Pb2SeTe in R-3m by PET-OMAD-S (machine-learned potential) → ΔE relative to the Imma configuration -12.94 meV/atom